Calculated properties

crystal, system, functional, remark, result
amorphous Si3N4 with 4.3 F and 4.3 NH per nm², "band of the antisymmetric Si-N stretch of NH bonded to two Si (one mode per cell), 1.2 nm² cell", GGA-PBEsol, "such values missed their lab check in r2SCAN+rVV10; one small patch, and a learned potential made the glass", harmonic frequency 934 cm-1
diamond-cubic Ge, "C substitutional neighboring the F interstitial (C_Ge–F_i), at the measured lattice, charge +1, Cs symmetry, local vibrational mode: the 3rd highest of 4, mainly a stretch of Ge-F", HSE, -, "ω_harm (64-site cell, 1 k-point) 499 cm-1"
"Ru(0001), with a quarter layer of O in hcp hollows (2×2)", "band of the bend of CH bonded to two C and Ru (mixed with the C-C stretch of CH bonded to two C and Ru; the 2nd highest in wavenumber of 7 such; 2 modes per cell) at the reacting site after the step RuCp2 → Ru(C5H5)* + C5H5*, 1.0 nm² cell", r2SCAN+rVV10, such values missed their lab check in r2SCAN+rVV10; the product may have lower forms, harmonic vibrational frequency (intensity-weighted average) 1386 cm-1; harmonic vibrational frequency upon H-to-D isotopic substitution 1277 cm-1
amorphous SiO2 surface with 4.1 OH groups per nm², "band of the Si-O stretch of OH bonded to Si (mixed with the motion of the slab's own bonds; the lower in wavenumber of 2 such; 4 modes per cell) at the reacting site before the step O-H* + Hf(NEtMe)4 → O-Hf(NEtMe)3* + HNEtMe, 1.5 nm² cell", r2SCAN+rVV10, "such values missed their lab check in r2SCAN+rVV10; one small patch, and a learned potential made the glass", harmonic vibrational frequency (intensity-weighted average) 964 cm-1; harmonic vibrational frequency upon H-to-D isotopic substitution 918 cm-1